Compound, Case, Method, Remark, Wall width 2ξ of a tanh profile [Å]
tetragonal BaTiO3 with a 180° domain wall parallel to (100), at -3% biaxial strain across the polar axis, r2SCAN, the same calculation in r2SCAN+rVV10 missed its lab check, 2.2